Simulation summary

Within r2SCAN, an O atom (bonded to 1 Ga and 2 Zn; 3.51 Å from the defect) at an O vacancy (charge 0; the missing O was bonded to 1 In, 1 Ga and 2 Zn; nearest metals Zn at 1.8 Å, In at 1.9 Å, Zn at 1.9 Å, Ga at 2.5 Å and Zn at 3.4 Å) in amorphous phase of In-Ga-Zn-O with 1:1:2 cation stoichiometry (remark: such values missed their lab check; a learned potential made the glass) is found to have a ¹⁷O C_Q of 4.35 MHz and an electric-field-gradient (EFG) asymmetry η of 0.31.

Ti on Hf's site next to interstitial O in monoclinic HfO2 (space group P21/c) (charge +1, spin 1/2, about C1 symmetry, nucleus: O with 3 Hf at 2.04 to 2.13 Å and 1 O at 2.33 Å, 2.33 Å from the atom with the most spin) was studied in r2SCAN on HSE06 geometries (remark: in a test radical the isotropic part was over 25% off the all-electron value), where its isotropic ¹⁷O hyperfine constant A_iso equals -24.3 MHz and its A_dip(¹⁷O) (A∥ = A_iso + 2A_dip) equals -16.2 MHz.

COOH adsorbed on Ru(0001) precovered with 1.3 chd per nm² (1.59 nm² cell, chd: 1,3-cyclohexadiene) was studied in r2SCAN+rVV10//rev-vdW-DF2 (remark: the same calculation in rev-vdW-DF2 missed its lab check on clean surfaces; the search may have missed a lower arrangement of the layer; the clean surface's cell may differ in width), where its shift in adsorption energy vs. the clean surface (positive if weaker) equals -0.02 eV.

Y in place of Hf at the 180° domain wall on (010) in polar orthorhombic (Pca21) HfO2 (with the tetragonal pattern kept and the polar layers in register, at -2% biaxial strain across the polar axis, charge -1, defect at (0, 0, 0) of the non-polar parent's cell, one defect per 52 Å² of wall) was studied in PBEsol on r2SCAN+rVV10 geometries (remark: not checked against measurements; the wall is held partway through a step, so it depends on the defects' spacing; uncorrected for its images' field, which can attract the wall), where its defect–domain-wall binding energy (positive = attractive) equals 0.219 eV.

the reaction Ir(CH2CHCH2)(CO)3* → Ir(CH2CHCH2)(CO)2* + CO* on Ir(111) precovered with 3.1 CH2CHCH2 per nm² (1.61 nm² cell) was studied in harmonic transition-state theory on RPBE//rev-vdW-DF2 (remark: may be too fast, as any rise to the separated fragments isn't counted), where its log10 of the reactive sticking probability at 300 °C, assuming no blocking by the layer equals -14.1.

Within r2SCAN with HSE06 band edges, Se_O in YAG (Y3Al5O12) (Δμ_i = 0 for all elements, relative to the elemental phases) (remark: not checked against measurements) is found to have an energy of defect formation with the Fermi level at the gap centre of 7.01 eV and a most stable charge state with the Fermi level at midgap of 0.00 e.

Within PBEsol, polar orthorhombic (Pca21) ZrO2 with N on 3.12% of the anion sites and F on 3.12% of the anion sites (stress-free, Zr32O60N2F2 cell, uniform polarization reversal with oxygen crossing the cation planes, through Pbcm) (remark: not checked against measurements) is found to have an energy barrier to polarisation reversal, ΔE_b of 136.3 meV per formula unit, a ΔE between final and initial polarization states, E_final − E_initial, with dopants kept on their original sites of 8.2 meV per formula unit and a half of the polarisation reversal 2P_s along the c-axis of 64.7 μC cm⁻².

Within r2SCAN-D4//ωB97X-D3(BJ), the reactant complex of the gas-phase abstraction Ni(EtCp)2 + CH3 → Ni(cyclo[C(CH2CH2)CHCHCHCH])(EtCp) + CH4 (doublet) (remark: not checked against measurements) is found to have a ΔH(298 K) relative to separated reactants of -70.2 kJ/mol.

The Al_Ge-Al_Ge complex in α-quartz GeO2 (space group P3_121) (charge -1, spin 1/2, about C1 symmetry, nucleus: O with 1 Ge at 1.70 Å and 1 Al at 1.72 Å, 2.88 Å from the atom with the most spin) was studied in HSE06, where its oxygen-17 hyperfine interaction tensor eigenvalue closest to zero equals 4.59 MHz, its oxygen-17 hyperfine interaction tensor eigenvalue with the middle absolute value equals 4.73 MHz, its principal component of A(¹⁷O) with the largest absolute value equals -10.7 MHz and its core contribution to the ¹⁷O Fermi contact term equals 4.18 MHz.

Within PBEsol ΔSCF on r2SCAN+rVV10 geometries, a Mn atom (in C3MnO3; bonded to 3 C, and to 2 O of the surface) of the adsorbed product of the step O-H* + Mn(MeCp)(CO)3 → O-Mn(CO)3* + MeCpH on α-cristobalite SiO2(101) surface with 4.9 single silanol groups per nm² (adsorbed at an areal density of 0.61/nm²) (remark: its lab check passed, but had no case like this; its calibration, in a metal, may not carry over; the product may have lower forms; less sure for a transition metal in a compound) is found to have a binding energy E_b of the manganese 2p3/2 level with respect to the vacuum level of the surface without adsorbates (calibrated to one measured line) of 646.82 eV.

Within HSE06//r2SCAN+rVV10, diamond(111), with one H on each top C atom, after adsorbing 1.1 O per nm² (surface unit cell of 0.88 nm²) (remark: r2SCAN+rVV10 missed its lab check on level shifts) is found to have a shift of the vacuum level from the unmodified surface, relative to the potential deep in the slab of 0.15 eV.

Within dielectric-dependent range-separated hybrid r2SCAN, a single Mn atom adsorbed on a suspended 2H-WSe2 monolayer (remark: such values missed their lab check) is found to have a (+1/0) level relative to the valence band maximum of 1.69 eV, a (+1/0) level's depth below the conduction band minimum of 0.88 eV and an ε(+1/0) − E_vac of -4.07 eV.

Within BEEF-vdW on rev-vdW-DF2 geometries, an ordered monolayer of the carboxylic acid C8H8O2 (R-COOH → RCOO* + ½ H2, R = benzyl) on adsorbate-free Mo(110) surface (coverage 4.09 molecules nm⁻², 2 per surface cell) (remark: not checked against measurements; a carboxylate has bent over, and binds through its carbon too) is found to have an energy change per molecule on reaction of the gas with the uncoated surface (negative if energy is released) of -2.09 eV.

Within G0W0@ωB97X-D3(BJ)//ωB97X-D3(BJ), gaseous CH3I (name: iodomethane) is found to have a negative of the energy of occupied level 1 relative to vacuum, counted from the highest, degenerate levels grouped of 9.7 eV, a negative of the energy of occupied level 2 relative to vacuum, counted from the highest, degenerate levels grouped of 12.5 eV and a negative of the energy of occupied level 3 relative to vacuum, counted from the highest, degenerate levels grouped of 15.4 eV.

a single W adatom on monolayer h-BN under 1.5% of biaxial tension was studied in transition-state theory on HSE06//r2SCAN+rVV10 (remark: the same calculation in r2SCAN+rVV10 missed its lab check on barriers; functionals disagree on its spin; the prefactor is assumed, and may be tenfold off; only a scale, as the barrier is under 3 kT), where its rate constant k_hop(25 °C) per path, easiest direction equals 4.4e+12 s⁻¹, its rate constant k_hop(100 °C) per path, easiest direction equals 5.9e+12 s⁻¹, its rate constant k_hop(250 °C) per path, easiest direction equals 8.9e+12 s⁻¹ and its rate constant k_hop(400 °C) per path, easiest direction equals 1.2e+13 s⁻¹.

Within RPBE//rev-vdW-DF2, the reaction IrH(PF3)4* → IrH(PF3)3* + PF3* on Si-terminated IrSi(011) (axes b < a < c) is found to have a transition-state energy relative to the gas-phase reactant of 1.13 eV.

Mo adatom on a free-standing 1T-HfSe2 monolayer with a nearest-neighbour Se divacancy across the layer, one vacancy in the top and one in the bottom face was studied in r2SCAN+rVV10 (remark: not checked against measurements; may not be converged; the empty opening is metastable), where its barrier to cross the sheet from its most stable binding site equals 1.20 eV.

an O vacancy with added 2 F near the interface of amorphous La2O3 on amorphous SiO2 (1.8 Å into the amorphous La2O3 from interface 1) was studied in r2SCAN (remark: one site in one model; a lower electronic state wasn't relaxed; includes a wider rearrangement of the stack; not checked against measurements), where its energy released on binding 2 free F atoms at constant charge 0 equals 14.70 eV and its E_bind(2 F) referenced to free atoms, positive for binding, at E_F = E_C of a-La2O3 equals 14.70 eV.

Within RPBE on rescaled r2SCAN geometries, the C-H pair (interstitial C and interstitial H) in Co (space group Fm-3m) (108-site supercell, 3.56 Å apart, sharing 1 host neighbour, C beside 6 Co, H beside 6 Co) (remark: not checked against measurements) is found to have a binding energy (positive for attraction) of 0.022 eV.

One impact of a neutral 35 eV Ar atom on reconstructed clean β-Si3N4(0001) (normal incidence, impact parameters 1.78 Å to N (0.8 Å deep) and 0.46 Å to Si (1.9 Å deep), slab at 0 K, depth measured from the topmost host atom, positive inward) was studied in r2SCAN molecular dynamics (remark: one trajectory, not a mean), where its slab KE at t = 1 fs equals 0.00 eV, its slab KE at t = 6 fs equals 0.00 eV, its slab KE at t = 11 fs equals 0.02 eV, its slab KE at t = 16.2 fs equals 0.29 eV, its slab KE at t = 21.9 fs equals 2.26 eV and its slab KE at t = 24.9 fs equals 6.98 eV.

Within RPBE on r2SCAN geometries, Ga substituting for Ru in amorphous Ru50Zr50 (site average) (remark: the same calculation in r2SCAN missed its lab check; a learned potential made the glass; some hops differ from the host atom's; sites were chosen for an easy hop of the host's atom) is found to have a relative activation energy for vacancy hopping vs Ru (barrier difference less binding) of 0.18 eV.

N on Ge's site next to interstitial O in diamond-cubic Ge (space group Fd-3m) (at the measured lattice, charge 0, C1 symmetry) was studied in r2SCAN (remark: the cell may be too small), where its mean O–Ge distance over 2 neighbors of the defect O atom in a 64-site cell with one k-point equals 1.776 Å, its mean N–Ge distance over 3 neighbors of the defect N atom in a 64-site cell with one k-point equals 1.958 Å and its net μ_spin equals 1 μ_B.

Within r2SCAN on PBEsol geometries, amorphous solid Ti30Si45C25 (generated by melt quenching) (remark: some light atoms bonded to each other; not fully relaxed; a learned potential made the glass) is found to have a N(E_F) of 0.40 states/(eV atom).

CdSe (space group P6_3mc) (wurtzite-type, stretched along [10-10] with transverse and shear stresses relaxed to zero) was studied in RPBE (remark: not checked against measurements), where its engineering tensile strain at peak stress equals 14.4 %.